Simulation summary

According to r2SCAN+rVV10, the Pnma SrGd2O4(001)/P-4m2 AlInAs2(100) [zincblende (110)] interface has an ideal work of separation (W_sep) of 1.09 J m-2, a shortest distance across the interface of 1.75 angstrom and an interfacial dipole of -1.73 eV.
According to r2SCAN+rVV10, P63/mmc PdTe(0001) on Fd-3m ZrMo2(111) has an ideal work of separation (W_sep) of 3.41 J m-2, a shortest distance across the interface of 2.52 angstrom and a ΔΦ (film relative to the substrate) of -0.02 eV.
At the r2SCAN+rVV10 level, CuZn(110)/Ta-ended ε-TaN-structured TaN(0001) shows a separation work of 4.98 J m-2, a W_adh (upper limit 2 × metal surface energy) of 3.23 J m-2, a wetting angle of 0 deg and a metal–substrate distance of 2.01 angstrom.
According to r2SCAN+rVV10, the I41/amd YSi2(103)/I41/amd TbPO4(110) interface (remark: this method failed a lab check: work of separation) has an ideal work of separation (W_sep) of 0.67 J m-2.
According to r2SCAN+rVV10, the P63cm GdInO3(10-10)/Fddd BaAu2P4(011) interface has an ideal work of separation (W_sep) of 1.22 J m-2, a shortest distance across the interface of 1.63 angstrom and an interfacial dipole of -1.36 eV.
At the r2SCAN+rVV10 level, I-42d MgGeAs2(110) on I-42d ZnGeAs2(110) shows an ideal work of adhesion of 1.62 J m-2, a minimum film–substrate interatomic distance of 2.42 angstrom and an interfacial dipole of -0.27 eV.
According to r2SCAN+rVV10, the P-3m1 ZrS2(0001)/Pnma CaSc2O4(001) interface has an ideal work of separation (W_sep) of 0.42 J m-2, a shortest distance across the interface of 2.53 angstrom and an interfacial dipole of 0.17 eV.
At the r2SCAN+rVV10 level, the P4/nmm LaSF(001)/I-42m Cu2ZnSiTe4(001) interface shows an ideal work of separation (W_sep) of 0.92 J m-2, a shortest distance across the interface of 2.42 angstrom and an interfacial dipole of -0.05 eV.